Computed values

NiPt5Zn6 (space group P2/m) by DFT-r2SCAN => mean atomic volume 13.8 Å^3/atom
Cr3Se3S (space group Cm) by DFT-r2SCAN (remark: metallic, and in good metals electrons carry most of the heat) => Pugh's ductility index (B/G) 1.94, longitudinal elastic wave velocity (vl) 4.85 km/s, S-wave velocity VS 2.68 km/s, vm 2.99 km/s, T_Debye 331 K, minimal lattice thermal conductivity (k_min) 0.79 W m⁻¹ K⁻¹
Hf4Sc3 (space group P6_3/m) by DFT-r2SCAN => mean atomic volume 23.1 Å^3/atom
C32H30Cl2N6Pd (space group C2) by DFT-HSE06 => calculated band-gap energy 4.42 eV
NiHf2N (space group Cmcm) by DFT-r2SCAN => optical dielectric constant (real part, 633 nm) -0.50, imaginary part of the dielectric function at 633 nm 17
CuAl2P4O14 (space group P2_1/c) by r²SCAN shifted to the HSE06 gap => refractive index extrapolated to infinite wavelength 1.58, high-frequency dielectric constant ε∞ 2.48, index of refraction n for 589 nm light 1.59, Δn (long-wavelength limit) 0.041, birefringence Δn at 589 nm 0.046, Vd 64
Ni5P2 (space group Ibam) by DFT-r2SCAN => Ni 3d contribution to N(EF) in states per eV per Ni atom 0.53, P 3p contribution to N(EF) in states per eV per P atom 0.32
TbRhGe2 (space group Immm) by DFT-r2SCAN => ε2 at 0.5 eV excluding the intraband (Drude) term 46, ε2 at 0.75 eV excluding the intraband (Drude) term 31, ε2 at 1 eV excluding the intraband (Drude) term 26, ε2 at 1.25 eV excluding the intraband (Drude) term 21, ε2 at 1.5 eV excluding the intraband (Drude) term 19, ε2 at 2 eV excluding the intraband (Drude) term 16
Al2Pd2ZrMg (space group P-3m1) by DFT-r2SCAN => ε2 at 3 eV excluding the intraband (Drude) term 11, ε2 at 5 eV excluding the intraband (Drude) term 7.1
ordered LaSb0.75As0.25 (space group Cmmm) by r²SCAN+rVV10 => average partial charge on lanthanum by Bader partitioning 1.62 e, average partial charge on antimony by Bader partitioning -1.59 e, average partial charge on arsenic by Bader partitioning -1.71 e
Zn2IrCa2 (space group C2/m) by DFT-r2SCAN (remark: metallic, and in good metals electrons carry most of the heat) => Pugh's ductility index (B/G) 2.37, longitudinal elastic wave velocity (vl) 3.61 km/s, S-wave velocity VS 1.88 km/s, vm 2.10 km/s, T_Debye 222 K, minimal lattice thermal conductivity (k_min) 0.52 W m⁻¹ K⁻¹
Cu5Pd6Zr (space group Cmmm) by DFT-r2SCAN => intensity reflection coefficient at 450 nm 62 %, intensity reflection coefficient at 550 nm 58 %, intensity reflection coefficient at 633 nm 60 %, intensity reflection coefficient at 650 nm 60 %
Ga3RhRu2 (space group Cmmm) by DFT-r2SCAN => bulk elastic modulus 222 GPa
Zn4CuLa (space group P-6m2) by DFT-r2SCAN => CIE L* 81, redness (a*) -3, b* -4, chroma C* 5
La2Mn2Co15 (space group R-3m) by DFT-r2SCAN => electric field gradient (EFG) Vzz at lanthanum nuclei 8.69 ×10²¹ V/m², quadrupole asymmetry parameter for lanthanum 0.00, absolute value of the nuclear quadrupole coupling constant of lanthanum 43.3 MHz, highest La NQR frequency 9.27 MHz, electric field gradient (EFG) Vzz at manganese nuclei 4.82 ×10²¹ V/m², quadrupole asymmetry parameter for manganese 0.00
SiS2 (space group P2_1/c) by r²SCAN+rVV10 => stiffness matrix element C11 22.7 GPa, stiffness matrix element C12 11.6 GPa, stiffness matrix element C13 5.1 GPa, stiffness matrix element C22 27.7 GPa, stiffness matrix element C23 15.5 GPa, stiffness matrix element C33 74.6 GPa
Rh2EuGeSi (space group I4mm) by DFT-r2SCAN => calculated band-gap energy 0.00 eV
TcTlH2Cl8 (space group C2/m) by r²SCAN+rVV10 => stiffness matrix element C11 17.3 GPa, stiffness matrix element C12 9.8 GPa, stiffness matrix element C13 5.3 GPa, stiffness matrix element C22 13.5 GPa, stiffness matrix element C23 5.8 GPa, stiffness matrix element C33 57.5 GPa
MoW2V (space group F-43m) by DFT-r2SCAN => CIE L* 80, redness (a*) 2, b* 2, chroma C* 2
HgEuNaSb (space group F-43m) by r²SCAN+rVV10 => magnetic moment at the Eu site 6.88 Bohr magnetons, magnetic moment at the Sb site -0.07 Bohr magnetons
Ag2Pt3Pd3 (space group C2/m) by DFT-r2SCAN => Pd 4d electron count per atom (filled states) 9.3, mean energy of the filled palladium 4d states measured from the Fermi level -2.36 eV, Pt 5d electron count per atom (filled states) 9.0, mean energy of the filled platinum 5d states measured from the Fermi level -2.88 eV, Ag 4d electron count per atom (filled states) 9.8, mean energy of the filled silver 4d states measured from the Fermi level -4.30 eV
ScY4S5 (space group I4/mmm) by DFT-r2SCAN (remark: metallic, and in good metals electrons carry most of the heat) => Pugh's ductility index (B/G) 2.00, longitudinal elastic wave velocity (vl) 6.06 km/s, S-wave velocity VS 3.32 km/s, vm 3.70 km/s, T_Debye 403 K, minimal lattice thermal conductivity (k_min) 0.94 W m⁻¹ K⁻¹
ScBi2S4Br (space group C2/m) by r²SCAN+rVV10 => in-plane electron mass 0.62 m_0, m*_DOS (electrons) 1.2 m_0, effective density of states in the conduction band at room temperature 3.4e+19 cm⁻³, energy separation between the two lowest conduction bands 0.01 eV, hole effective mass 0.86 m_0, in-plane effective mass of holes 0.69 m_0
C10H10Br2O2 (space group Cc) by r²SCAN+rVV10 => m*_DOS (electrons) 10 m_0, effective density of states in the conduction band at room temperature 8.1e+20 cm⁻³, energy separation between the two lowest conduction bands 0.00 eV, hole effective mass 3.6 m_0, hole density-of-states effective mass 5.0 m_0, effective valence band density of states (300 K) 2.8e+20 cm⁻³
MgTb2Ge2 (space group P4/mbm) by DFT-r2SCAN => average partial charge on terbium by Bader partitioning 1.37 e, average partial charge on magnesium by Bader partitioning 0.99 e, average partial charge on germanium by Bader partitioning -1.87 e
CuNbSi (space group P4/nmm) by DFT-r2SCAN => electric field gradient (EFG) Vzz at niobium nuclei -1.57 ×10²¹ V/m², quadrupole asymmetry parameter for niobium 0.00, absolute value of the nuclear quadrupole coupling constant of niobium 12.1 MHz, highest Nb NQR frequency 2.02 MHz, electric field gradient (EFG) Vzz at copper nuclei 0.34 ×10²¹ V/m², quadrupole asymmetry parameter for copper 0.00
AlGa4Pd (space group I4/mcm) by DFT-r2SCAN => DOS at the Fermi level 0.16 per eV per atom
AlZn2Y3 (space group P4/mmm) by DFT-r2SCAN => mean Bader basin volume V_Bader of Y 17.6 Å3, mean Bader basin volume V_Bader of Zn 27.2 Å3, mean Bader basin volume V_Bader of Al 30.2 Å3
La2Cu3Sn (space group Fmmm) by DFT-r2SCAN => smallest copper–copper separation d_min 2.49 Å, nearest-neighbour bond length d(Cu–Sn) 2.63 Å, nearest-neighbour bond length d(La–Cu) 3.11 Å
PdBi3O7 (space group C222_1) by DFT-r2SCAN => plasma energy 1.32 eV, √⟨v_F²⟩ 1.47 ×10⁵ m/s, resistivity–mean free path product (ρλ) 44.9 ×10⁻¹⁶ Ω m², smallest principal plasma frequency 1.02 eV, max. plasma freq. 1.72 eV, figure of merit ρλ along the optimal transport axis 28.1 ×10⁻¹⁶ Ω m²
C4H5N3I2 (space group P-1) by r²SCAN+rVV10 => energy separation between the two highest valence bands 0.10 eV
Co6Ti5Zr (space group Cmmm) by DFT-r2SCAN => mean atomic volume 13.9 Å^3/atom